DFT results

1. La1 Mg2 N4 Nb1 (space group Pmn2_1), nitrogen-site vacancy, Wyckoff position 4b at (0.22, 0.66, 0.61): HSE (remark: further charges may be stable) trap level E_t − E_v (+1/+2) 0.92 eV, trap depth E_c − E_t (+1/+2) 2.59 eV, trap level E_t − E_v (0/+1) 2.87 eV, donor ionization energy (0/+1) 0.64 eV, acceptor ionization energy (−1/0) 3.29 eV, trap depth E_c − E_t (−1/0) 0.22 eV
2. Ca2HfSnN4 (space group P2/m), (31-1) surface, ending in N (out of Ca2HfSnN4) over Ca2HfSnN3 (out of Ca2HfSnN4) and Ca2HfSnN4: r²SCAN surface energy per unit area 1.66 J m⁻²